Relaxed structures from a DFT study of interstitial O at the C core of the Lomer edge dislocation in SiC (F-43m)

They can include metastable forms and reference structures, such as a clean host or a free molecule. Learned potentials proposed many of the starting structures, and made any amorphous part.

The defect in the dipole's cell (C280OSi280, charge +2), relaxed in r2SCAN:
561
Lattice="15.3561 -15.482 -1.5404 15.3562 15.482 1.5401 0 0 12.3218" pbc="T T T"
Si 15.326 -13.82 0.002
C 13.923 -12.654 0.001
C 16.976 -12.725 0.001
Si 15.757 -9.395 0
Si 18.835 -9.439 0
Si 12.747 -9.32 0.003
Si 9.731 -9.217 0
C 14.284 -8.264 0
C 17.32 -8.301 -0.001
C 20.436 -8.35 0
C 8.189 -8.204 0
C 11.273 -8.213 0
Si 6.651 -5.167 0.001
Si 9.728 -5.167 0.001
Si 12.737 -5.076 0
Si 15.736 -4.986 -0.002
Si 18.829 -4.942 -0.003
Si 21.98 -4.883 0.001
Si 25.14 -4.896 0.009
C 8.19 -4.181 0.001
C 5.18 -4.063 0.002
C 11.2 -4.062 0
C 14.165 -3.903 -0.001
C 17.218 -3.851 -0.003
C 20.348 -3.782 -0.005
C 26.762 -3.793 0.002
C 23.578 -3.723 0.016
Si 7.037 -1.045 0.001
Si 9.338 -1.044 0.001
Si 4.187 -0.677 0.002
Si 12.186 -0.674 -0.001
Si 1.139 -0.582 0.002
Si 15.236 -0.575 -0.003
Si 18.346 -0.507 -0.009
Si 28.748 -0.517 0.001
Si 21.584 -0.387 -0.016
Si 25.557 -0.372 -0.001
C 15.076 -14.905 1.541
Si 14.083 -11.565 1.541
Si 17.133 -11.631 1.541
C 18.766 -10.559 1.54
C 15.671 -10.489 1.54
C 12.683 -10.378 1.541
Si 8.189 -7.191 1.541
Si 11.276 -7.192 1.541
Si 14.295 -7.195 1.54
Si 17.332 -7.188 1.539
Si 20.44 -7.201 1.54
Si 23.549 -7.208 1.541
C 6.644 -6.182 1.542
C 9.736 -6.182 1.541
C 12.781 -6.121 1.54
C 15.793 -6.077 1.539
C 18.872 -6.068 1.538
C 21.993 -6.035 1.541
Si 8.189 -3.178 1.541
Si 5.252 -3.021 1.542
Si 11.126 -3.02 1.54
Si 14.038 -2.819 1.539
Si 17.095 -2.753 1.538
Si 20.258 -2.665 1.537
Si 26.843 -2.67 1.541
Si 23.56 -2.549 1.541
C 6.772 -2.052 1.542
C 9.606 -2.051 1.54
C 3.935 -1.758 1.542
C 12.443 -1.755 1.539
C 15.461 -1.662 1.538
C 18.558 -1.603 1.534
C 28.538 -1.611 1.541
C 21.774 -1.484 1.538
C 25.327 -1.483 1.54
Si 6.245 1.439 1.541
Si 10.129 1.44 1.54
Si 3.06 1.6 1.542
Si 13.315 1.604 1.54
Si 16.407 1.669 1.539
Si 19.435 1.754 1.536
Si 27.66 1.755 1.542
Si 22.258 2.071 1.537
Si 24.84 2.075 1.541
C 8.188 2.411 1.541
C 4.787 2.655 1.541
C 11.588 2.656 1.54
C 14.755 2.761 1.54
C 17.81 2.835 1.54
C 20.707 3.038 1.539
C 26.391 3.042 1.542
C 23.547 3.311 1.54
Si 6.626 5.949 1.541
Si 9.753 5.948 1.542
Si 12.898 6.044 1.543
Si 15.971 6.097 1.547
Si 18.996 6.157 1.54
Si 22.003 6.263 1.539
C 8.191 7.112 1.541
C 11.3 7.129 1.543
C 14.412 7.185 1.545
C 17.457 7.213 1.542
C 20.465 7.268 1.541
Si 19 10.404 1.542
Si 12.919 10.532 1.542
Si 16.006 10.49 1.542
C 14.526 11.621 1.542
C 17.573 11.574 1.542
Si 15.326 -13.82 3.082
C 13.923 -12.654 3.081
C 16.976 -12.725 3.081
Si 15.757 -9.395 3.08
Si 18.834 -9.439 3.08
Si 12.747 -9.32 3.08
Si 9.731 -9.217 3.083
C 14.283 -8.263 3.079
C 17.32 -8.3 3.08
C 20.435 -8.35 3.08
C 8.189 -8.204 3.083
C 11.273 -8.214 3.081
Si 6.651 -5.166 3.081
Si 9.728 -5.167 3.081
Si 12.738 -5.075 3.08
Si 15.735 -4.985 3.079
Si 18.824 -4.944 3.079
Si 21.971 -4.879 3.08
Si 25.13 -4.886 3.081
C 8.19 -4.181 3.081
C 5.18 -4.062 3.082
C 11.2 -4.061 3.08
C 14.165 -3.902 3.079
C 17.216 -3.852 3.079
C 20.342 -3.786 3.079
C 26.755 -3.791 3.081
C 23.552 -3.697 3.08
Si 7.037 -1.044 3.081
Si 9.339 -1.043 3.081
Si 4.186 -0.677 3.082
Si 12.19 -0.674 3.08
Si 1.136 -0.582 3.082
Si 15.242 -0.577 3.079
Si 18.35 -0.514 3.079
Si 28.744 -0.518 3.082
Si 21.551 -0.372 3.079
Si 25.548 -0.371 3.081
C 5.906 0.379 3.081
C 10.47 0.38 3.08
C 2.807 0.517 3.082
C 13.57 0.52 3.08
C 16.66 0.582 3.079
C 19.759 0.673 3.079
C 27.335 0.671 3.081
C 22.733 1.06 3.081
C 24.365 1.06 3.083
Si 8.188 3.582 3.081
Si 4.914 3.764 3.081
Si 11.462 3.764 3.08
Si 14.6 3.855 3.08
Si 17.651 3.92 3.079
Si 20.61 4.09 3.08
Si 26.486 4.093 3.082
Si 23.547 4.275 3.082
C 6.599 4.785 3.081
C 9.778 4.785 3.08
C 12.968 4.922 3.08
C 16.062 4.996 3.081
C 19.058 5.102 3.081
C 22.017 5.26 3.081
C 25.077 5.261 3.082
Si 11.3 8.276 3.083
Si 14.403 8.295 3.082
Si 17.447 8.283 3.081
Si 20.461 8.289 3.081
C 9.753 9.438 3.085
C 12.867 9.41 3.082
C 15.948 9.398 3.082
C 18.957 9.359 3.082
Si 14.644 12.722 3.082
Si 17.698 12.659 3.082
C 16.275 13.813 3.082
C 15.079 -14.905 4.622
Si 14.086 -11.564 4.621
Si 17.134 -11.63 4.621
C 18.766 -10.559 4.621
C 15.673 -10.488 4.62
C 12.687 -10.373 4.618
Si 8.189 -7.19 4.622
Si 11.276 -7.192 4.621
Si 14.294 -7.196 4.62
Si 17.332 -7.189 4.62
Si 20.44 -7.201 4.62
Si 23.549 -7.208 4.619
C 6.643 -6.182 4.622
C 9.737 -6.182 4.621
C 12.782 -6.121 4.62
C 15.792 -6.078 4.62
C 18.872 -6.068 4.621
C 21.993 -6.035 4.619
Si 8.189 -3.178 4.621
Si 5.252 -3.021 4.622
Si 11.126 -3.02 4.62
Si 14.038 -2.819 4.62
Si 17.095 -2.753 4.62
Si 20.258 -2.665 4.621
Si 26.843 -2.67 4.622
Si 23.561 -2.549 4.62
C 6.772 -2.052 4.621
C 9.606 -2.051 4.621
C 3.935 -1.758 4.622
C 12.443 -1.755 4.62
C 15.461 -1.662 4.621
C 18.557 -1.603 4.624
C 28.538 -1.611 4.622
C 21.774 -1.484 4.621
C 25.327 -1.483 4.622
Si 6.245 1.439 4.621
Si 10.129 1.44 4.62
Si 3.06 1.6 4.621
Si 13.314 1.604 4.62
Si 16.406 1.669 4.619
Si 19.434 1.754 4.621
Si 27.66 1.755 4.622
Si 22.258 2.07 4.623
Si 24.84 2.075 4.624
C 8.188 2.411 4.62
C 4.786 2.655 4.621
C 11.588 2.656 4.62
C 14.755 2.761 4.62
C 17.81 2.836 4.619
C 20.707 3.037 4.623
C 26.391 3.042 4.622
C 23.547 3.311 4.624
Si 6.625 5.948 4.62
Si 9.752 5.948 4.62
Si 12.898 6.043 4.619
Si 15.971 6.097 4.614
Si 18.996 6.157 4.621
Si 22.003 6.263 4.624
C 8.189 7.111 4.62
C 11.301 7.127 4.62
C 14.412 7.184 4.617
C 17.457 7.213 4.621
C 20.465 7.268 4.622
Si 18.999 10.405 4.622
Si 12.915 10.534 4.622
Si 16.004 10.491 4.622
C 14.523 11.622 4.622
C 17.572 11.575 4.622
C 23.578 -3.724 6.145
Si 17.618 3.953 6.137
C 16.042 5.014 6.149
Si 15.332 -13.819 6.162
C 13.931 -12.651 6.161
C 16.979 -12.724 6.161
Si 15.757 -9.395 6.161
Si 18.835 -9.439 6.161
Si 12.747 -9.321 6.161
Si 9.731 -9.217 6.163
C 14.284 -8.264 6.16
C 17.32 -8.301 6.16
C 20.436 -8.35 6.16
C 8.189 -8.203 6.163
C 11.274 -8.213 6.161
Si 6.651 -5.167 6.161
Si 9.728 -5.166 6.161
Si 12.738 -5.076 6.16
Si 15.736 -4.986 6.161
Si 18.829 -4.942 6.162
Si 21.98 -4.884 6.158
Si 25.141 -4.897 6.153
C 8.19 -4.181 6.161
C 5.179 -4.063 6.162
C 11.2 -4.061 6.16
C 14.165 -3.903 6.16
C 17.218 -3.852 6.161
C 20.349 -3.782 6.164
C 26.762 -3.794 6.16
Si 7.037 -1.045 6.161
Si 9.338 -1.044 6.16
Si 4.187 -0.677 6.162
Si 12.186 -0.674 6.16
Si 1.139 -0.582 6.162
Si 15.236 -0.575 6.161
Si 18.345 -0.506 6.166
Si 28.748 -0.517 6.163
Si 21.584 -0.388 6.174
Si 25.557 -0.372 6.164
C 5.907 0.379 6.162
C 10.466 0.381 6.161
C 2.809 0.517 6.162
C 13.563 0.523 6.162
C 16.65 0.59 6.165
C 19.744 0.686 6.179
C 27.341 0.672 6.163
C 22.743 1.052 6.161
C 24.373 1.06 6.169
Si 8.186 3.583 6.16
Si 4.914 3.764 6.161
Si 11.455 3.766 6.159
Si 14.586 3.864 6.155
Si 20.613 4.078 6.169
Si 26.492 4.099 6.158
Si 23.544 4.268 6.17
C 6.598 4.785 6.161
C 9.774 4.786 6.16
C 12.959 4.926 6.159
C 19.056 5.098 6.162
C 22.014 5.255 6.167
C 25.075 5.258 6.164
Si 11.3 8.275 6.158
Si 14.404 8.292 6.159
Si 17.445 8.282 6.161
Si 20.46 8.289 6.162
C 9.754 9.438 6.156
C 12.867 9.408 6.16
C 15.947 9.398 6.162
C 18.956 9.359 6.162
Si 14.644 12.722 6.162
Si 17.697 12.658 6.162
C 16.275 13.813 6.162
Si 19.296 1.861 7.64
C 15.09 -14.904 7.702
Si 14.088 -11.563 7.702
Si 17.135 -11.63 7.702
C 18.767 -10.559 7.701
C 15.674 -10.488 7.701
C 12.687 -10.374 7.701
Si 8.189 -7.189 7.702
Si 11.277 -7.192 7.702
Si 14.295 -7.197 7.701
Si 17.333 -7.189 7.701
Si 20.442 -7.201 7.701
Si 23.552 -7.209 7.7
C 6.643 -6.181 7.702
C 9.737 -6.181 7.701
C 12.782 -6.121 7.7
C 15.793 -6.079 7.7
C 18.874 -6.069 7.701
C 21.998 -6.036 7.7
Si 8.188 -3.179 7.701
Si 5.252 -3.022 7.702
Si 11.124 -3.021 7.7
Si 14.035 -2.821 7.699
Si 17.1 -2.754 7.7
Si 20.291 -2.663 7.712
Si 26.857 -2.674 7.701
Si 23.604 -2.593 7.677
C 6.771 -2.052 7.701
C 9.604 -2.051 7.701
C 3.937 -1.757 7.702
C 12.438 -1.754 7.701
C 15.454 -1.659 7.703
C 18.56 -1.587 7.714
C 21.903 -1.566 7.671
C 28.549 -1.612 7.703
C 25.349 -1.487 7.702
Si 6.246 1.439 7.701
Si 10.117 1.442 7.7
Si 3.063 1.601 7.702
Si 13.29 1.61 7.698
Si 16.356 1.692 7.69
Si 27.672 1.759 7.701
Si 22.269 2.018 7.726
Si 24.867 2.091 7.697
C 8.185 2.411 7.701
C 4.788 2.656 7.702
C 11.575 2.659 7.7
C 14.724 2.774 7.698
C 17.728 2.9 7.673
C 20.702 3.005 7.717
C 26.41 3.056 7.695
C 23.539 3.295 7.709
Si 6.625 5.949 7.701
Si 9.751 5.949 7.7
Si 12.894 6.045 7.699
Si 15.968 6.097 7.697
Si 18.991 6.157 7.7
Si 22.002 6.264 7.704
C 8.19 7.112 7.7
C 11.298 7.13 7.699
C 14.41 7.184 7.7
C 17.454 7.212 7.701
C 20.462 7.267 7.702
Si 18.999 10.404 7.702
Si 12.92 10.531 7.701
Si 16.005 10.489 7.702
C 14.526 11.621 7.702
C 17.573 11.574 7.702
Si 15.332 -13.819 9.244
C 13.931 -12.651 9.242
C 16.98 -12.724 9.242
Si 15.758 -9.395 9.242
Si 18.835 -9.439 9.241
Si 12.747 -9.321 9.243
Si 9.732 -9.217 9.242
C 14.284 -8.264 9.241
C 17.321 -8.301 9.241
C 20.437 -8.35 9.241
C 8.189 -8.203 9.241
C 11.274 -8.213 9.241
Si 6.651 -5.167 9.242
Si 9.728 -5.166 9.242
Si 12.738 -5.076 9.241
Si 15.736 -4.987 9.24
Si 18.83 -4.944 9.24
Si 21.989 -4.886 9.241
Si 25.143 -4.896 9.242
C 8.189 -4.181 9.242
C 5.18 -4.063 9.243
C 11.2 -4.061 9.241
C 14.165 -3.904 9.24
C 17.22 -3.854 9.24
C 20.358 -3.79 9.24
C 26.766 -3.795 9.242
C 23.583 -3.718 9.241
Si 7.033 -1.048 9.242
Si 9.332 -1.047 9.241
Si 4.189 -0.677 9.243
Si 12.165 -0.675 9.241
Si 1.147 -0.583 9.243
Si 15.176 -0.571 9.24
Si 21.93 -0.556 9.24
Si 18.169 -0.503 9.239
Si 28.77 -0.518 9.243
Si 25.616 -0.366 9.242
O 20.578 0.311 9.222
C 5.909 0.38 9.242
C 10.452 0.382 9.241
C 2.812 0.518 9.243
C 13.529 0.527 9.241
C 16.551 0.615 9.24
C 27.373 0.674 9.242
C 19.312 0.898 9.239
C 22.928 0.99 9.244
C 24.494 1.096 9.244
Si 8.185 3.583 9.241
Si 4.914 3.764 9.242
Si 11.451 3.768 9.241
Si 14.578 3.866 9.241
Si 17.614 3.955 9.24
Si 20.603 4.079 9.241
Si 26.492 4.098 9.243
Si 23.544 4.268 9.243
C 6.598 4.786 9.242
C 9.772 4.787 9.241
C 12.955 4.928 9.241
C 16.037 5.013 9.242
C 19.05 5.099 9.242
C 22.011 5.254 9.242
C 25.076 5.258 9.242
Si 11.301 8.276 9.241
Si 14.405 8.292 9.242
Si 17.444 8.281 9.242
Si 20.459 8.289 9.242
C 9.756 9.439 9.239
C 12.869 9.408 9.242
C 15.948 9.397 9.242
C 18.955 9.358 9.243
Si 14.651 12.72 9.242
Si 17.7 12.657 9.242
C 16.279 13.814 9.243
C 15.079 -14.905 10.783
Si 14.087 -11.564 10.784
Si 17.134 -11.63 10.783
C 18.767 -10.559 10.782
C 15.673 -10.488 10.782
C 12.687 -10.373 10.785
Si 8.189 -7.19 10.782
Si 11.277 -7.192 10.782
Si 14.295 -7.197 10.782
Si 17.333 -7.189 10.781
Si 20.442 -7.201 10.781
Si 23.552 -7.209 10.783
C 6.643 -6.181 10.782
C 9.737 -6.182 10.782
C 12.782 -6.121 10.781
C 15.793 -6.078 10.78
C 18.874 -6.069 10.78
C 21.998 -6.036 10.782
Si 8.188 -3.179 10.783
Si 5.252 -3.022 10.783
Si 11.123 -3.022 10.782
Si 14.035 -2.821 10.781
Si 17.099 -2.754 10.779
Si 20.291 -2.663 10.768
Si 26.857 -2.673 10.783
Si 23.604 -2.592 10.805
C 6.771 -2.052 10.783
C 9.604 -2.051 10.782
C 3.937 -1.757 10.783
C 12.438 -1.755 10.78
C 15.454 -1.66 10.777
C 18.56 -1.587 10.765
C 21.901 -1.564 10.809
C 28.549 -1.612 10.783
C 25.349 -1.486 10.782
Si 6.246 1.439 10.783
Si 10.117 1.442 10.783
Si 3.063 1.601 10.783
Si 13.29 1.61 10.783
Si 16.356 1.692 10.79
Si 27.672 1.759 10.784
Si 19.298 1.859 10.838
Si 22.271 2.018 10.756
Si 24.868 2.092 10.79
C 8.185 2.411 10.782
C 4.788 2.656 10.782
C 11.575 2.659 10.782
C 14.724 2.774 10.784
C 17.729 2.899 10.808
C 20.704 3.004 10.767
C 26.41 3.056 10.791
C 23.54 3.296 10.778
Si 6.626 5.949 10.782
Si 9.751 5.949 10.782
Si 12.895 6.045 10.783
Si 15.968 6.097 10.786
Si 18.992 6.157 10.782
Si 22.002 6.264 10.78
C 8.19 7.112 10.782
C 11.299 7.13 10.783
C 14.41 7.184 10.784
C 17.454 7.212 10.783
C 20.462 7.267 10.782
Si 18.999 10.404 10.783
Si 12.922 10.53 10.783
Si 16.007 10.489 10.783
C 14.528 11.621 10.783
C 17.574 11.574 10.783
C 5.907 0.379 12.323
C 10.466 0.381 12.321
C 2.809 0.517 12.323
C 13.563 0.523 12.32
C 16.65 0.59 12.315
C 19.745 0.685 12.301
C 27.34 0.672 12.322
C 22.743 1.052 12.325
C 24.373 1.06 12.32
Si 8.186 3.583 12.323
Si 4.914 3.764 12.323
Si 11.456 3.767 12.323
Si 14.586 3.864 12.327
Si 17.618 3.953 12.343
Si 20.614 4.078 12.313
Si 26.493 4.1 12.328
Si 23.545 4.269 12.317
C 6.599 4.786 12.322
C 9.774 4.786 12.323
C 12.959 4.927 12.324
C 16.042 5.014 12.334
C 19.057 5.098 12.321
C 22.014 5.255 12.318
C 25.076 5.258 12.321
Si 11.302 8.276 12.324
Si 14.405 8.292 12.325
Si 17.445 8.282 12.323
Si 20.46 8.289 12.322
C 9.756 9.439 12.325
C 12.869 9.408 12.324
C 15.948 9.397 12.324
C 18.956 9.359 12.323
Si 14.651 12.72 12.324
Si 17.7 12.658 12.324
C 16.28 13.814 12.323
